{"formula": "tetragonal Cd1 O2 Sn1", "sg": "I-42d, no. 122", "xc": "DFT-PBEsol", "electronic DOS in a window of about ±0.2 eV centered on the Fermi energy [states/eV per atom]": 0.197}
{"formula": "monoclinic Fe1 Mn5", "sg": "Cm, no. 8", "xc": "DFT (r2SCAN)", "electronic DOS in a window of about ±0.2 eV centered on the Fermi energy [states/eV per atom]": 1.167}
{"formula": "orthorhombic titanium(II) selenide (TiSe)", "sg": "Pnma, no. 62", "case": "-1.6% [001] uniaxial strain", "xc": "DFT (r2SCAN)", "electronic DOS in a window of about ±0.2 eV centered on the Fermi energy [states/eV per atom]": 0.513, "strain-induced change in total energy [meV atom⁻¹]": 2.019, "stress along the uniaxial loading direction (positive for tension) [GPa]": -2.147}
{"formula": "tetragonal Mn1 Ni4 Pd3", "sg": "I4/mmm, no. 139", "xc": "PBEsol+SOC", "electronic DOS in a window of about ±0.2 eV centered on the Fermi energy [states/eV per atom]": 1.276, "maximum site-projected spin moment [μ_B]": 3.436, "maximum on-site orbital magnetic moment (absolute value) [μ_B]": 0.044}
{"formula": "rhombohedral B1 Ir4", "sg": "R-3m, no. 166", "case": "using the Pt4B cell parameters", "xc": "DFT (r2SCAN)", "electronic DOS in a window of about ±0.2 eV centered on the Fermi energy [states/eV per atom]": 0.924}
{"formula": "orthorhombic Al1 N1 Nb3", "sg": "Cmcm, no. 63", "case": "using the Nb3GaN cell parameters", "xc": "optB88-vdW", "electronic DOS in a window of about ±0.2 eV centered on the Fermi energy [states/eV per atom]": 0.528}
{"formula": "tetragonal Co4 Nb1 Ti5", "sg": "P4/mmm, no. 123", "case": "under 6 GPa", "xc": "DFT-PBEsol", "electronic DOS in a window of about ±0.2 eV centered on the Fermi energy [states/eV per atom]": 1.063, "maximum site-projected spin moment [μ_B]": 0.017, "degree of spin polarisation around EF [%]": 4.02}
{"formula": "tetragonal ordered Ta0.1Nb0.9", "sg": "P4/mmm, no. 123", "case": "biaxially strained by +2% in the (001) plane", "xc": "DFT-PBEsol", "remark": "doubtful: the k-mesh, or the interpolation on it, may be too coarse", "electronic DOS in a window of about ±0.2 eV centered on the Fermi energy [states/eV per atom]": 1.553}
{"formula": "PbHgSe2", "sg": "C2/m", "xc": "hybrid DFT (HSE06)", "electronic DOS in a window of about ±0.2 eV centered on the Fermi energy [states/eV per atom]": 0.061}
{"formula": "cubic Cu7 In1", "sg": "Fm-3m, no. 225", "xc": "MS1", "electronic DOS in a window of about ±0.2 eV centered on the Fermi energy [states/eV per atom]": 0.239}
{"formula": "SbBSe", "sg": "R-3m", "case": "+4.5% biaxial strain in the (0001) plane, other dimensions held", "xc": "rVV10", "electronic DOS in a window of about ±0.2 eV centered on the Fermi energy [states/eV per atom]": 0.154, "strain-induced change in total energy [meV atom⁻¹]": 36.38, "mean biaxial stress (tension positive) [GPa]": 5.854}
{"formula": "CaLaCo4As4", "sg": "P4/mmm", "xc": "vdW-DF-cx", "electronic DOS in a window of about ±0.2 eV centered on the Fermi energy [states/eV per atom]": 0.635, "degree of spin polarisation around EF [%]": 7.97, "maximum site-projected spin moment [μ_B]": 0.675}